{"formula": "Co4Ti4Ge7", "sg": "I4/mmm, No. 139", "xc": "PBE", "atomic volume [Å³ per atom]": 14}
{"formula": "SnGe", "sg": "P63mc, No. 186", "xc": "PBE", "remark": "without LO-TO splitting", "top zone-centre optical mode [cm-1]": 226}
{"formula": "Hf4AlN3", "sg": "P63/mmc, No. 194", "xc": "PET-OMat-S (machine-learned potential)", "atomic volume [Å³ per atom]": 14}
{"formula": "Ti2AlO4", "sg": "Fd-3m", "xc": "PBE", "DOS near E_F (about ±0.4 eV) [states/eV per atom]": 0.495}
{"formula": "TiTaS4", "sg": "P-3m1, No. 164", "xc": "r²SCAN+rVV10", "theoretical band gap E_g [eV]": 0.0}
{"formula": "WVS2Se2", "sg": "P-6m2", "xc": "PBE+D3(BJ)", "atomic volume [Å³ per atom]": 18}
{"formula": "SiGe3N4O2", "sg": "P1, No. 1", "xc": "PBE+D3", "remark": "doubtful: it includes the strain energy of another functional's geometry", "ΔE_f [eV/atom]": -0.9}
{"formula": "SiO2", "sg": "P6222", "case": "+4.5% uniaxial strain along [1-100]", "xc": "BKS (force field)", "strain energy per atom [meV per atom]": 11.94, "uniaxial stress (tension positive) [GPa]": 6.400}
{"formula": "LiAgGa2", "sg": "Fm-3m, No. 225", "xc": "PBEsol", "atomic volume [Å³ per atom]": 16}
{"formula": "LiVTaO4", "sg": "P4322, No. 95", "xc": "r2SCAN", "maximum site-projected spin moment [μB]": 2.550}
{"formula": "GdYBi2", "sg": "R-3m, No. 166", "xc": "PBE", "maximum site-projected spin moment [μB]": 6.764}
{"formula": "NbMoO5", "sg": "Amm2, No. 38", "case": "at p = 2 GPa", "xc": "PBE", "atomic volume [Å³ per atom]": 14}
{"formula": "cobalt monosilicide", "sg": "Pnma, No. 62", "xc": "RPBE", "DOS near E_F (about ±0.2 eV) [states/eV per atom]": 0.478, "spin polarization near E_F [%]": -16.35, "maximum site-projected spin moment [μB]": 0.287}
{"formula": "Ba2BiTaO6", "sg": "Fm-3m, No. 225", "xc": "PW91", "atomic volume [Å³ per atom]": 16}
{"formula": "Ge2SSe", "case": "2D sheet, isotropic in-plane strain of +2.4%", "xc": "PBE", "nearest-neighbor distance averaged over all atoms [Å]": 2.470, "thickness excluding van der Waals radii [Å]": 2.477, "smallest first-neighbour distance of germanium [Å]": 2.396, "longest Ge–X distance (X = first-shell neighbor) [Å]": 2.649}
{"formula": "tetragonal zirconia", "xc": "TPSS", "theoretical lowest direct band-gap energy E_dir [eV]": 4.332, "measured": "ZrO2 (tetragonal, P42/nmc): smallest direct gap = 5.87 eV (film, nanostructure, 5 nm layers in Al2O3 nanolaminate, Al2O3 absorption subtracted, optical transmission and reflection)"}